First-principles data

formula & space group & system & functional & remark & result \\
\hline
β-Si$_3$N$_4$(0001) with OH and NH coverages of 6.0 and 6.0 nm⁻² & - & band of the N-H stretch of hydrogen-bonded NH bonded to two Si (one mode per cell) at the reacting site after the step O-H* + HfCl4 → O-HfCl3* + HCl, 1.5 nm² cell & rev-vdW-DF2 & such values missed their lab check in r2SCAN+rVV10; the product may have lower forms & harmonic wavenumber 3386 cm-1 \\
clean W(110) surface & - & band of the antisymmetric Mo-C stretch of C bonded to Mo and O (mixed with the skeletal bend at C bonded to Mo and O; 2 modes per cell) at the reacting site after the step Mo(CO)6 → Mo(CO)5* + CO*, 1.1 nm² cell & rev-vdW-DF2 & such values missed their lab check in r2SCAN+rVV10; the product may have lower forms & harmonic wavenumber (intensity-weighted mean) 384 cm-1 \\
low-cristobalite SiO$_2$(101) (single-silanol coverage: 4.9 nm⁻²) & - & band of the Si-O stretch of OH bonded to Ir and Si (one mode per cell) at the reacting site after the step O-H* + Ir(EtCp)(cod) → O-Ir(cod)* + EtCpH (cod = 1,5-cyclooctadiene), 1.6 nm² cell & rev-vdW-DF2 & such values missed their lab check in r2SCAN+rVV10; the product may have lower forms & harmonic wavenumber 818 cm-1 \\
IGZO & P2/m, No. 10 & aluminum replacing gallium paired with an oxygen self-interstitial, Ga and Zn ordered in rows, charge -2, C1 symmetry, local vibrational mode: the highest of 3 found about its light atoms & PBEsol at r2SCAN's lattice & its lab check passed, but had no case like this; the structure may be metastable in r2SCAN & harmonic wavenumber 795 cm-1 \\
rhombohedral LAO & - & nitrogen replacing oxygen paired with the lanthanum vacancy, charge +1, C1 symmetry, local vibrational mode: the highest of 2 found about its light atoms & PBEsol at r2SCAN's lattice & its lab check passed, but had no case like this & harmonic wavenumber 1041 cm-1 \\
Si$_{0.5}$Ge$_{0.5}$(100), with OH on each dimer's Si and H on its Ge, on alternate sides of the row & - & band of the bend of OH bonded to Si (mixed with the Si-O stretch of OH bonded to Si; motion of the slab's own bonds; one mode per cell) at the reacting site before the step O-H* + Hf(NMe2)4 → O-Hf(NMe2)3* + HNMe2, 1.2 nm² cell & PBEsol & one random arrangement of the alloy & harmonic wavenumber 857 cm-1 \\
Mo(110), with half a layer of O in threefold hollows (2×1) & - & band of the rock of NH2 bonded to Mo and N (mixed with the twist of NH2 bonded to Mo and N; bend of NH bonded to two Mo and N; one mode per cell) at the reacting site after the step N2H4 → NHNH2* + H* (N2H4 dissociates at a bond to H), 1.1 nm² cell & rev-vdW-DF2 & such values missed their lab check in r2SCAN+rVV10; the product may have lower forms & harmonic wavenumber 630 cm-1 \\
bare TiN(100) & - & band of the N-Hf stretch of Hf bonded to three Cl and N (mixed with the Ti-N stretch of N bonded to Hf and five Ti; one mode per cell) at the reacting site after the step HfCl4 → HfCl3* + Cl*, 1.2 nm² cell & PBEsol & such values missed their lab check in r2SCAN+rVV10; the product may have lower forms & harmonic wavenumber 600 cm-1 \\